Computed values

We ran r²SCAN+rVV10 on RbLi2VSe4 in I-42m and found that its nearest-neighbour V–Se distance is 2.28 Å, its nearest-neighbour Li–Se distance is 2.67 Å and its nearest-neighbour Rb–Se distance is 3.34 Å.
When FeGa8Y2 in P4/mmm is calculated with DFT-r2SCAN, the nearest-neighbour Fe–Ga distance is 2.48 Å, the minimum Ga–Ga interatomic distance is 2.60 Å and the nearest-neighbour Y–Ga distance is 2.99 Å.
We ran DFT-r2SCAN on Al2Hf in Fd-3m and found that its minimum Al–Al interatomic distance is 2.63 Å and its nearest-neighbour Hf–Al distance is 3.08 Å.
When GaLi4S8Sc3 in R-3m is calculated with DFT-r2SCAN, the nearest-neighbour Ga–S distance is 2.50 Å, the nearest-neighbour Sc–S distance is 2.57 Å and the nearest-neighbour Li–S distance is 2.63 Å.
We ran DFT-r2SCAN on CrNiRu in P21/m and found that its minimum Ni–Ni interatomic distance is 2.48 Å and its nearest-neighbour Cr–Ru distance is 2.50 Å.
We ran DFT-r2SCAN on CuGa3Sm in I4mm and found that its nearest-neighbour Cu–Ga distance is 2.35 Å and its nearest-neighbour Sm–Ga distance is 3.09 Å.
We ran DFT-r2SCAN on Eu2F2S in P-3m1 and found that its nearest-neighbour Eu–F distance is 2.49 Å and its nearest-neighbour Eu–S distance is 2.94 Å.
We ran DFT-r2SCAN on CoLa2Mg in C2/m and found that its nearest-neighbour La–Co distance is 2.68 Å and its nearest-neighbour Mg–Co distance is 2.78 Å.